{"formula": "a-Ta₂O₅ (4.7 OH/nm²)", "case": "bis(acetylacetonato)dicarbonylruthenium adsorbed, 1.27 nm² cell", "xc": "rev-vdW-DF2//r2SCAN+rVV10", "remark": "not checked against measurements; crowded by its periodic images; one patch of a glass that a learned potential made; the slab has a lower form", "molecular adsorption energy (negative if bound) [eV]": -1.48}
{"formula": "SrCu₂As₂", "sg": "I4/mmm, #139", "case": "r2SCAN structure", "xc": "HSE06", "product ρλ of resistivity and mean free path (constant mean free path, along a) [×10⁻¹⁶ Ω m²]": 21.2, "product ρλ of resistivity and mean free path (constant mean free path, along c) [×10⁻¹⁶ Ω m²]": 31.8, "product ρλ of resistivity and mean free path (constant mean free path, from the conductivity's mean over directions) [×10⁻¹⁶ Ω m²]": 23.8}
{"formula": "perovskite cell of 4 SrTiO₃ units with co-substitution of 1 Ti by Al and 1 O by F", "case": "lowest arrangement found, stress-free, space group P4, pseudocubic axes a ≤ b ≤ c, single domain at 0 K and fixed strain", "xc": "r2SCAN+rVV10 with PBEsol's Born charges and ε∞", "remark": "this method missed its lab check; the cell is polar, so this may be a frozen ferroelectric's response; omits the quantum motion that keeps real SrTiO3 non-polar", "mean static permittivity": 88.7, "static permittivity along a": 99.2, "static permittivity along b": 99.2, "static permittivity along c": 67.8}
{"formula": "slab model of the tetragonal ZrO₂ (001) surface (P42/nmc, free-standing, 6 cation layers)", "case": "indexed on a 3.6 × 3.6 × 5.2 Å cell, with 2 × (O replaced by NH) on each face per 26 Å² cell", "xc": "HSE06 on r2SCAN+rVV10 geometries", "remark": "not checked against measurements; sensitive to the arrangement of H; the k-mesh can miss a band edge", "electron affinity (from the bulk band edge, mean of both faces) [eV]": 1.09}